Simulation summary

| formula | space group | system | functional | remark | surface energy [J/m²] | expt. |
|---|---|---|---|---|---|---|
| HfNbCN | R3m | (11-20) surface, 6.4 Å film | MACE-MPA-0 (machine-learned potential) | - | 2.5 | - |
| ferroelectric LiTaO3 | R3c | (11-20) surface, 5.2 Å film | PBEsol | doubtful: it includes the strain energy of another functional's geometry | 1.1 | - |
| AlBAsSb(11-20) surface | R3m | t_film = 3.9 Å | r2SCAN+D3(BJ) | doubtful: it includes the strain energy of another functional's geometry | 0.8 | - |
| iridium (Ir) | - | (111) facet, t_film = 6.7 Å | BLYP | doubtful: it includes the strain energy of another functional's geometry | 1.6 | - |
| rutile-type ruthenium dioxide(001) surface | - | t_film = 15.5 Å | SevenNet-l3i5 (machine-learned potential) | - | 2.0 | - |
| CdHg4Se5(100) surface | I-4m2 | t_film = 6.6 Å | PBE | - | 0.2 | - |
| copper (Cu) | - | (001) facet, t_film = 10.7 Å | PBEsol | - | 1.8 | Cu (Fm-3m): mean surface energy 1.78 J/m² |
| NiCu2Al(11-20) surface | P3m1 | t_film = 8.0 Å | MACE-MPA-0 (machine-learned potential) | - | 1.4 | - |
| RuCoGa2(110) surface | P4/mmm | t_film = 6.2 Å | LDA | - | 2.0 | - |
| CdAl4(10-11) surface | R-3m | t_film = 7.5 Å | PBE | - | 0.7 | - |
| S | Cmmm | (001) surface, 7.7 Å film | SevenNet-l3i5 (machine-learned potential) | - | -0.2 | - |
| Al3N2As(100) surface | Imm2 | t_film = 8.2 Å | PBEsol | doubtful: it includes the strain energy of another functional's geometry | 1.1 | - |
| WTiO4(100) surface | Imm2 | t_film = 4.0 Å | PET-OMat-S (machine-learned potential) | - | 0.4 | - |
| BaAgBi(11-20) surface | P6_3/mmc | t_film = 9.8 Å | r2SCAN | - | 0.6 | - |
| TaWMo | Fmm2 | (100) surface, 6.4 Å film | PET-MAD-S 1.6 (machine-learned potential) | - | 3.6 | - |
| CoPtAuCu(110) surface | Pmm2 | t_film = 4.4 Å | PBEsol | doubtful: it includes the strain energy of another functional's geometry | 2.0 | - |
| HfTaC2 | P4/mmm | (110) surface, 6.8 Å film | PBE | doubtful: it includes the strain energy of another functional's geometry | 1.6 | - |
| IrNiSi2(100) surface | Pmn2_1 | t_film = 3.5 Å | PBE | - | 1.8 | - |
| K3Sb | P63/mmc | (0001) surface, 5.3 Å film | PET-OMat-S (machine-learned potential) | - | 0.2 | - |
| titanium nitride (TiN) | - | (001) facet, t_film = 4.2 Å | PET-MAD-S 1.6 (machine-learned potential) | - | 1.5 | - |
| GaAlP2(11-20) surface | R3m | t_film = 11.6 Å | PBE | doubtful: it includes the strain energy of another functional's geometry | 0.8 | - |
| yttrium orthoaluminate (YAlO3) | R-3c | (11-20) facet, t_film = 8.0 Å | PBE | - | 1.2 | - |
| alpha-gallium oxide(0001) surface | - | t_film = 6.8 Å | SevenNet-l3i5 (machine-learned potential) | - | 0.8 | - |
| hR3-calcium disilicide(11-20) surface | - | t_film = 5.7 Å | SevenNet-0 (machine-learned potential) | - | 0.8 | - |
| CsRb4Ca2As3 | I4/mmm | (100) surface, 10.9 Å film | PET-OMat-S (machine-learned potential) | - | 0.2 | - |
| GaAl | R-3m | (10-10) surface, 10.1 Å film | PBE | - | 0.6 | - |
| magnesium acetylide (MgC2) | I4/mmm | (001) facet, t_film = 5.6 Å | PET-OMAD-S (machine-learned potential) | - | 1.1 | - |
| WMoN2(11-20) surface | P6_3/mmc | t_film = 7.2 Å | PW91 | doubtful: it includes the strain energy of another functional's geometry | 2.5 | - |
| Ag2CuIn(100) surface | I-4m2 | t_film = 6.1 Å | PBE+D3(BJ) | doubtful: it includes the strain energy of another functional's geometry | 1.3 | - |
| GaAlNP(11-20) surface | P3m1 | t_film = 3.5 Å | PBE | doubtful: it includes the strain energy of another functional's geometry | 0.4 | - |
| cubic silver oxide(111) surface | - | t_film = 8.1 Å | PBE+D3(BJ) | doubtful: it includes the strain energy of another functional's geometry | 0.7 | - |
| TiGaSb | Fdd2 | (100) surface, 5.3 Å film | PET-OMat-S (machine-learned potential) | - | 0.6 | - |